[HSE06 ΔSCF on r²SCAN geometries] amorphous InGaZnO_x (In/Ga/Zn molar ratio 10/1/1), Ga atom (with a share of the trapped electrons; neighbours O at 1.88, 1.89 and 1.89 Å; nearest metal In at 2.75 Å; 1.5 Å from the defect) at an O vacancy (charge 0; the missing O was bonded to 2 In and 1 Ga; nearest metals Ga at 1.5 Å, In at 1.6 Å, In at 2.3 Å, In at 3.2 Å and In at 3.5 Å) (remark: not checked against measurements; a learned potential made the glass): XPS chemical shift ΔE_b of the Ga 2p level relative to its mean in the defect-free film = 0.07 eV
[HSE06 ΔSCF on r²SCAN geometries] amorphous InGaZnO_x (In/Ga/Zn molar ratio 3/1/1), Ga atom (with a share of the trapped electrons; neighbours O at 1.90, 1.99, 2.02 and 2.04 Å; nearest metal In at 2.85 Å; 1.82 Å from the defect) at an O vacancy (charge 0; the missing O was bonded to 1 In and 2 Ga; nearest metals In at 1.4 Å, Ga at 1.8 Å, Ga at 2.3 Å, In at 3.5 Å and In at 3.5 Å) (remark: not checked against measurements; a learned potential made the glass; it may ionize in a larger cell): XPS chemical shift ΔE_b of the Ga 2p level relative to its mean in the defect-free film = -0.61 eV
[LAK ΔSCF on r²SCAN geometries] amorphous InGaZnO_x (In/Ga/Zn molar ratio 2/3/1), metal atom (of those within 4 Å) whose 1s level changes most at interstitial H (charge +1) (remark: not checked against measurements; a learned potential made the glass; without the cell's charged background, about 0.2 eV higher per unit of positive charge; some sites include a lasting rearrangement of the glass): site-averaged Ga 2p CLS (20 Ga sites, site BE minus mean Ga BE in the defect-free film) = 0.23 eV, Ga 2p BE shift vs. the defect-free film's Ga mean (lowest of 20 Ga sites) = -0.18 eV, Ga 2p chemical shift with respect to the average Ga 2p binding energy in the defect-free film, highest of 20 sites where that atom is gallium = 0.66 eV, Ga 2p BE shift vs. the defect-free film's Ga mean (average of the 16 sites with 4 O as bonded neighbors) = 0.27 eV, Ga 2p BE shift vs. the defect-free film's Ga mean (average of the 3 sites with 5 O as bonded neighbors) = -0.02 eV
[LAK ΔSCF on r²SCAN geometries] amorphous In-Ga oxide (In:Ga = 1:5), Ga atom (with a share of the trapped electrons; neighbours O at 1.85, 1.91 and 1.92 Å; nearest metal Ga at 2.42 Å; 1.53 Å from the defect) at an O vacancy (charge 0; the missing O was bonded to 3 Ga; nearest metals Ga at 1.5 Å, Ga at 1.6 Å, Ga at 2.3 Å, In at 3.5 Å and Ga at 3.7 Å) (remark: not checked against measurements; a learned potential made the glass): XPS chemical shift ΔE_b of the Ga 2p level relative to its mean in the defect-free film = -0.18 eV
[LAK ΔSCF on r²SCAN geometries] amorphous Ga-Zn mixed oxide with a molar Ga-to-Zn ratio of 1:1, Ga atom (neighbours O at 1.81, 1.82 and 1.88 Å; H at 1.60 Å; nearest metal Ga at 3.14 Å; 1.6 Å from the defect) at interstitial H (charge -1; as H on metal; nearest metals Ga at 1.6 Å, Zn at 1.7 Å, Zn at 2.7 Å, Ga at 2.7 Å and Ga at 3.2 Å) (remark: not checked against measurements; a learned potential made the glass; usually not the lowest form at this charge; includes a lasting rearrangement of the glass; without the cell's charged background, about 0.2 eV higher per unit of positive charge): XPS chemical shift ΔE_b of the Ga 2p level relative to its mean in the defect-free film = 0.17 eV
[r²SCAN ΔSCF] amorphous In-Ga mixed oxide with a molar In-to-Ga ratio of 1:1, Ga atom (with a share of the trapped electrons; neighbours O at 1.82, 1.99, 2.01 and 2.09 Å; nearest metal Ga at 2.40 Å; 2.59 Å from the defect) at interstitial H (charge -1; as a hydroxyl; nearest metals Ga at 2.6 Å, In at 2.6 Å, In at 2.6 Å, Ga at 3.1 Å and In at 3.2 Å) (remark: not checked against measurements; a learned potential made the glass; it may ionize in a larger cell; metals trap two of the electrons, and in HSE06 such forms are almost never as stable as charge +1; includes a lasting rearrangement of the glass; without the cell's charged background, about 0.2 eV higher per unit of positive charge): XPS chemical shift ΔE_b of the Ga 2p level relative to its mean in the defect-free film = -0.84 eV
[HSE06 ΔSCF on r²SCAN geometries] amorphous In-Ga mixed oxide with a molar In-to-Ga ratio of 1:2, Ga atom (neighbours O at 1.87, 1.88, 1.91 and 1.98 Å; H at 1.80 Å; nearest metal In at 3.05 Å; 1.8 Å from the defect) at interstitial H (charge -1; as H on metal; nearest metals Ga at 1.8 Å, In at 2.1 Å, In at 2.4 Å, In at 3.3 Å and Ga at 3.5 Å) (remark: not checked against measurements; a learned potential made the glass; usually not the lowest form at this charge; includes a lasting rearrangement of the glass; without the cell's charged background, about 0.2 eV higher per unit of positive charge): XPS chemical shift ΔE_b of the Ga 2p level relative to its mean in the defect-free film = -0.44 eV
[r²SCAN ΔSCF] amorphous Ga-Zn mixed oxide with a molar Ga-to-Zn ratio of 5:1, Ga atom (with a share of the trapped electrons; neighbours O at 1.86, 1.93 and 1.94 Å; nearest metal Ga at 2.51 Å; 2.6 Å from the defect) at interstitial H (charge -1; as a hydroxyl; nearest metals Zn at 2.5 Å, Ga at 2.5 Å, Ga at 2.5 Å, Ga at 2.6 Å and Ga at 2.8 Å) (remark: not checked against measurements; a learned potential made the glass; metals trap two of the electrons; includes a lasting rearrangement of the glass; without the cell's charged background, about 0.2 eV higher per unit of positive charge): XPS chemical shift ΔE_b of the Ga 2p level relative to its mean in the defect-free film = -0.18 eV
[HSE06 ΔSCF on r²SCAN geometries] amorphous In-Ga mixed oxide with a molar In-to-Ga ratio of 2:1, Ga atom (with a share of the trapped electrons; neighbours O at 1.90, 1.91, 2.07 and 2.12 Å; nearest metal Ga at 2.60 Å; 1.85 Å from the defect) at an O vacancy holding one H (charge -1; as H on metal; the missing O was bonded to 1 In and 2 Ga; nearest metals Ga at 1.8 Å, Ga at 2.0 Å, In at 2.4 Å, Ga at 2.8 Å and In at 3.1 Å) (remark: not checked against measurements; a learned potential made the glass; it may ionize in a larger cell; metals trap two of the electrons, and in HSE06 such forms are almost never as stable as charge +1; without the cell's charged background, about 0.2 eV higher per unit of positive charge): XPS chemical shift ΔE_b of the Ga 2p level relative to its mean in the defect-free film = -0.69 eV
[r²SCAN ΔSCF on HSE06 geometries] all-amorphous SiO2-on-InGaZnO4 stack, Ga atom (bonded to 3 O at 1.83 to 1.89 Å and 1 N at 1.91 Å; bonded to the added N; 2.7 Å into the amorphous InGaZnO4 from the interface) at an O vacancy with added N (charge 0; spin moment 1 μB; 1.3 Å into the amorphous InGaZnO4 from the interface) in a stack (remark: atoms' shifts narrowly missed their lab check; one small model of the interface; the mean of any spin-split line): change in the same atom's Ga 2p binding energy on introducing the defect = -0.06 eV
[LAK ΔSCF on r²SCAN geometries] amorphous InGaZnO_x (In/Ga/Zn molar ratio 1/4/1), Ga atom (with a share of the trapped electrons; neighbours O at 1.91, 1.95 and 1.95 Å; nearest metal Ga at 2.48 Å; 4.45 Å from the defect) at an O vacancy holding one H (charge -1; as H on metal; the missing O was bonded to 1 In and 3 Ga; nearest metals Ga at 1.8 Å, Ga at 2.0 Å, In at 2.5 Å, Ga at 2.5 Å and Ga at 3.1 Å) (remark: not checked against measurements; a learned potential made the glass; metals trap two of the electrons, and in HSE06 such forms are almost never as stable as charge +1; without the cell's charged background, about 0.2 eV higher per unit of positive charge): XPS chemical shift ΔE_b of the Ga 2p level relative to its mean in the defect-free film = -0.60 eV
[HSE06 ΔSCF on r²SCAN geometries] amorphous InGaZnO_x (In/Ga/Zn molar ratio 3/2/1), Ga atom (neighbours O at 1.81, 1.88 and 1.92 Å; H at 1.53 Å; nearest metal Zn at 2.75 Å; 1.53 Å from the defect) at an O vacancy with two H 2.1 and 4.1 Å away (charge +2; as one H on metal and a hydroxyl; the missing O was bonded to 1 In and 2 Ga; the metals nearest to the vacant site are Ga at 2.4 Å, In at 2.5 Å, Ga at 2.6 Å, In at 3.2 Å and In at 3.3 Å) (remark: not checked against measurements; a learned potential made the glass; without the cell's charged background, about 0.2 eV higher per unit of positive charge): XPS chemical shift ΔE_b of the Ga 2p level relative to its mean in the defect-free film = 0.06 eV
[r²SCAN ΔSCF on HSE06 geometries] amorphous Al2O3 on (-201) β-Ga2O3, Ga atom (bonded to 5 O at 1.90 to 2.08 Å; 2.1 Å from the defect's centre; 7.0 Å into the β-Ga2O3 from the other interface) at an O vacancy (charge 0; 6.0 Å into the β-Ga2O3 from the interface) in a stack (remark: atoms' shifts narrowly missed their lab check; one small model of the interface; the glass has partly ordered): change in the same atom's Ga 2p binding energy on introducing the defect = 0.04 eV
[PBEsol ΔSCF on r²SCAN geometries] CuAu-I ordered InGaAs2 (P-4m2), In on As's site, In and Ga in alternate (001) planes (the real alloy is mostly random), charge +2, atom: Ga with 3 As at 2.43 to 2.49 Å and 1 In at 2.57 Å, 2.6 Å from the defect (remark: such values missed their lab check, which had only other elements; the ground state's spin is unsure; one k-point can split like atoms by about 0.3 eV; less sure, as charge may have moved towards the hole): ΔE_B(Ga 2p) relative to the perfect crystal = -0.05 eV
[r²SCAN ΔSCF] GaAs, complex of a tellurium dopant on an arsenic site and a beryllium dopant on a gallium site (TeAs–BeGa), charge 0, atom: Ga with 3 As at 2.43 Å and 1 Te at 2.67 Å, 2.7 Å from the defect (remark: such values missed their lab check, which had only other elements; one k-point can split like atoms by about 0.3 eV): ΔE_B(Ga 2p) relative to the perfect crystal = 0.22 eV, initial-state term of ΔE_B(Ga 2p) (defective minus perfect crystal) = 0.23 eV, ΔE_B(Ga 2p) due to final-state effects (vs. the pristine host) = -0.01 eV
[r²SCAN ΔSCF] amorphous Ga-Zn mixed oxide with a molar Ga-to-Zn ratio of 2:1, Ga atom (neighbours O at 1.82, 1.83 and 1.94 Å; H at 1.60 Å; nearest metal Zn at 2.79 Å; 1.6 Å from the defect) at an O vacancy holding two H (charge 0; as two H on metals; the missing O was bonded to 2 Ga and 2 Zn; nearest metals Ga at 2.2 Å, Ga at 2.4 Å, Zn at 2.5 Å, Zn at 2.6 Å and Ga at 3.6 Å) (remark: not checked against measurements; a learned potential made the glass): XPS chemical shift ΔE_b of the Ga 2p level relative to its mean in the defect-free film = -0.01 eV
[LAK ΔSCF on r²SCAN geometries] amorphous In-Ga-Zn oxide (In:Ga:Zn = 1:1:2), Ga atom (with a share of the trapped electrons; neighbours O at 1.90, 1.92 and 1.93 Å; nearest metal Ga at 2.54 Å; 1.48 Å from the defect) at an O vacancy (charge 0; the missing O was bonded to 2 Ga and 1 Zn; nearest metals Ga at 1.5 Å, Ga at 1.7 Å, Zn at 2.0 Å, Zn at 3.5 Å and Ga at 3.6 Å) (remark: not checked against measurements; a learned potential made the glass): XPS chemical shift ΔE_b of the Ga 2p level relative to its mean in the defect-free film = -0.21 eV
[LAK ΔSCF on r²SCAN geometries] amorphous Ga-Zn oxide (Ga:Zn = 1:2), Ga atom (neighbours O at 1.80, 1.86 and 1.89 Å; H at 1.61 Å; nearest metal Zn at 2.52 Å; 1.61 Å from the defect) at an O vacancy holding one H (charge +1; as H on metal; the missing O was bonded to 2 Ga and 1 Zn; nearest metals Ga at 2.1 Å, Zn at 2.3 Å, Ga at 2.4 Å, Ga at 3.0 Å and Zn at 3.2 Å) (remark: not checked against measurements; a learned potential made the glass; includes a lasting rearrangement of the glass; without the cell's charged background, about 0.2 eV higher per unit of positive charge): XPS chemical shift ΔE_b of the Ga 2p level relative to its mean in the defect-free film = 0.11 eV
[r²SCAN ΔSCF on HSE06 geometries] SiO2 on the polar faces of Al0.25Ga0.75N, Ga atom (bonded to 4 N at 1.95 to 1.97 Å; 3.5 Å from the defect's centre; 3.9 Å into the Al0.25Ga0.75N from the interface at the N face (000-1) of Al0.25Ga0.75N) at interstitial H (charge +1; 5.1 Å into the Al0.25Ga0.75N from the interface at the N face (000-1) of Al0.25Ga0.75N) in a stack (remark: atoms' shifts narrowly missed their lab check; one small model of the interface): change in the same atom's Ga 2p binding energy on introducing the defect = 0.30 eV
[HSE06 ΔSCF] commensurately strained Al0.25Ga0.75N on (0001) GaN, Ga atom (bonded to 3 N at 1.97 to 2.08 Å and 1 Ga at 2.67 Å; 1.8 Å from the defect's centre; 0.9 Å into the GaN from the interface at the Ga face (0001) of GaN) at an N vacancy (charge -1; 1.6 Å into the GaN from the interface at the Ga face (0001) of GaN) in a stack (remark: atoms' shifts narrowly missed their lab check; one small model of the interface; the alloy is an ordered stand-in): change in the same atom's Ga 2p binding energy on introducing the defect = -0.86 eV
[HSE06 ΔSCF] Si3N4 on polar-face GaN, Ga atom (bonded to 3 N at 1.94 to 1.97 Å; 1.9 Å from the defect's centre; 4.0 Å into the GaN from the interface at the N face (000-1) of GaN) at an N vacancy (charge +1; 3.3 Å into the GaN from the interface at the N face (000-1) of GaN) in a stack (remark: atoms' shifts narrowly missed their lab check; one small model of the interface): change in the same atom's Ga 2p binding energy on introducing the defect = 0.38 eV
[HSE06 ΔSCF on r²SCAN geometries] amorphous Ga2O3, Ga atom (neighbours O at 1.86, 1.87, 1.90, 1.91 and 2.22 Å; nearest metal Ga at 2.86 Å; 3.27 Å from the defect) at an O vacancy (charge +2; the missing O was bonded to 3 Ga; nearest metals Ga at 1.8 Å, Ga at 2.1 Å, Ga at 2.4 Å, Ga at 2.8 Å and Ga at 3.3 Å) (remark: not checked against measurements; a learned potential made the glass; the structure isn't a minimum in HSE06; includes a lasting rearrangement of the glass; without the cell's charged background, about 0.2 eV higher per unit of positive charge): XPS chemical shift ΔE_b of the Ga 2p level relative to its mean in the defect-free film = 0.39 eV
[r²SCAN ΔSCF] monoclinic ZrO2 (P21/c), C on O's site next to Ga on Zr's site, charge +3, on the O site with 3 Zr at 2.05 to 2.16 Å, atom: Ga with 1 C at 1.92 Å and 4 O at 1.92 to 2.00 Å, part of the defect (remark: such values missed their lab check, which had only other elements): Ga 2p core-level shift with respect to Ga_Zr in the -1 charge state = 0.56 eV, initial-state term of ΔE_B(Ga 2p) (reference: Ga on the Zr site, defect charge -1) = 0.74 eV, final-state screening term in ΔE_B(Ga 2p) relative to Ga_Zr(q = -1) = -0.18 eV
[PBEsol ΔSCF on r²SCAN geometries] GaN, complex of a sulfur dopant on a nitrogen site and a cadmium dopant on a gallium site (SN–CdGa), charge 0, atom: Ga with 3 N at 1.91 to 1.92 Å and 1 S at 2.22 Å, 2.2 Å from the defect (remark: such values missed their lab check, which had only other elements): ΔE_B(Ga 2p) relative to the perfect crystal = 0.32 eV